According to transition-state theory on HSE06-D3(BJ)//r2SCAN+rVV10, the reaction SiH4(g) + H* → SiH3* + H2(g) (exchange with a surface group; the molecule's Si atom gives one of its own H atoms to the leaving group, and takes the surface's) at a surface Si atom on hydrogen-passivated silicon (001) surface with 2×1 periodicity (2.36 nm² slab cell) (remark: not checked against measurements) has a log10 of the rate in s⁻¹ per unoccupied site for gas-phase reactant at 1 Torr crossing the barrier at 400 °C of -10.9, a log10 of the rate in s⁻¹ per unoccupied site for gas-phase reactant at 1 Torr crossing the barrier at 600 °C of -7.0, a log10 of the rate in s⁻¹ per unoccupied site for gas-phase reactant at 1 Torr crossing the barrier at 800 °C of -4.6, a log10 of the rate in s⁻¹ per unoccupied site for gas-phase reactant at 1 Torr crossing the barrier at 1000 °C of -2.9, a log10(k/s⁻¹) from the adsorbed state at 400 °C of -4.0 and a log10(k/s⁻¹) from the adsorbed state at 600 °C of 0.1.
According to transition-state theory on rev-vdW-DF2//r2SCAN+rVV10, the etch step (*O)2SiF2 + ClF3(g) → (*O)SiF3 + *OClF2 (ClF3 breaking the Si-O back bond; once the site has reacted with 1 HF) on SiO2(101) (α-cristobalite, 4.9 F/nm²) (periodic slab with a lateral area of 1.63 nm²) (remark: r2SCAN+rVV10 missed its lab check on barriers; a lower path may exist) has a log10 of the forward rate per vacant site (s⁻¹) from the gas at a reactant partial pressure of 1 Torr and 25 °C of -9.2, a log10 of the forward rate per vacant site (s⁻¹) from the gas at a reactant partial pressure of 1 Torr and 250 °C of -5.1, a log10 of the forward rate per vacant site (s⁻¹) from the gas at a reactant partial pressure of 1 Torr and 600 °C of -2.7, a log10(k/s⁻¹) for barrier crossing from the adsorbed state at 25 °C of -1.7, a log10(k/s⁻¹) for barrier crossing from the adsorbed state at 250 °C of 3.7 and a log10(k/s⁻¹) for barrier crossing from the adsorbed state at 600 °C of 6.6.
At the transition-state theory on ωB97M-V//r2SCAN+rVV10 level, the etch step (*N)2(*NH)Si(NH2) + HF(g) → (*N)(*NH)SiF(NH2) + *NH (HF breaking the Si-N back bond (to *N), with a neighbouring group of the surface as the proton's relay) on Si3N4(0001) (β phase) covered by NH2 at 6.0 per nm² and NH at 6.0 per nm² (lateral cell area of 1.50 nm²) (remark: r2SCAN+rVV10 missed its lab check on barriers) shows a base-10 logarithm of the forward rate per unoccupied site in s⁻¹, from the gas at 1 Torr, 25 °C of -21.6, a base-10 logarithm of the forward rate per unoccupied site in s⁻¹, from the gas at 1 Torr, 250 °C of -11.4, a base-10 logarithm of the forward rate per unoccupied site in s⁻¹, from the gas at 1 Torr, 600 °C of -5.9, a log10(k/s⁻¹) from the adsorbed state at 25 °C of -21.5, a log10(k/s⁻¹) from the adsorbed state at 250 °C of -7.0 and a log10(k/s⁻¹) from the adsorbed state at 600 °C of 0.8.
At the transition-state theory on r2SCAN+rVV10 level, the reaction PH3(g) → PH2* + H* (dissociative adsorption) at the two atoms of one dimer (bare Ge and bare Ge) on unpassivated, adsorbate-free Si(001) surface, 2×1 (2.36 nm² slab cell) (remark: this method missed its lab check on barriers) shows a log10 of the rate in s⁻¹ per unoccupied site for gas-phase reactant at 1 Torr crossing the barrier at 400 °C of 3.8, a log10 of the rate in s⁻¹ per unoccupied site for gas-phase reactant at 1 Torr crossing the barrier at 600 °C of 3.5, a log10 of the rate in s⁻¹ per unoccupied site for gas-phase reactant at 1 Torr crossing the barrier at 800 °C of 3.4 and a log10 of the rate in s⁻¹ per unoccupied site for gas-phase reactant at 1 Torr crossing the barrier at 1000 °C of 3.3.
According to transition-state theory on HSE06-D3(BJ)//r2SCAN+rVV10, the etch step CH2F2(g) → CH2F (on 1 Hf and 1 O) + F (on 1 Hf) (CH2F2 breaking its C-F bond) on clean amorphous HfO2 surface (lateral cell area of 1.19 nm²) (remark: not checked against measurements; one patch of a glass that a learned potential made) has a base-10 logarithm of the forward rate per unoccupied site in s⁻¹, from the gas at 1 Torr, 250 °C of 1.1, a base-10 logarithm of the forward rate per unoccupied site in s⁻¹, from the gas at 1 Torr, 600 °C of 1.4, a log10(k/s⁻¹) from the adsorbed state at 25 °C of -1.4, a log10(k/s⁻¹) from the adsorbed state at 250 °C of 4.5 and a log10(k/s⁻¹) from the adsorbed state at 600 °C of 7.6.
According to transition-state theory on RPBE//r2SCAN+rVV10, the reaction CH3(g) + H* → CH4(g) (abstraction by a radical) at a surface C atom on H-covered (000-1) surface of 4H-SiC (0.98 nm² slab cell) (remark: r2SCAN+rVV10 missed its lab check on barriers) has a log10 of the rate in s⁻¹ per unoccupied site for gas-phase reactant at 1 Torr crossing the barrier at 1100 °C of 2.8, a log10 of the rate in s⁻¹ per unoccupied site for gas-phase reactant at 1 Torr crossing the barrier at 1350 °C of 3.2 and a log10 of the rate in s⁻¹ per unoccupied site for gas-phase reactant at 1 Torr crossing the barrier at 1600 °C of 3.4.
According to transition-state theory on rev-vdW-DF2//r2SCAN+rVV10, the reaction H2(g) + Cl* → H* + HCl(g) (exchange with a surface group; the two bonds swap partners) at a surface Ge atom on Cl/Ge(110) (1.36 nm² slab cell) (remark: not checked against measurements; a higher saddle may lie on the way; includes the strain of a crowded layer) has a log10 of the rate in s⁻¹ per unoccupied site for gas-phase reactant at 1 Torr crossing the barrier at 300 °C of -9.0, a log10 of the rate in s⁻¹ per unoccupied site for gas-phase reactant at 1 Torr crossing the barrier at 400 °C of -7.0 and a log10 of the rate in s⁻¹ per unoccupied site for gas-phase reactant at 1 Torr crossing the barrier at 500 °C of -5.6.